According to r2SCAN meta-GGA, tetragonal Cr2SiO5 (I4_1/amd, no. 141) has a density of 4.08 g/cm³, an energy above competing phases of 7 meV/atom and a cohesive energy of 5.88 eV/atom.
According to DFT (PBE), rhombohedral CsTlBa2I6 (R3, no. 146) has a volume of 57.1 Å³/atom.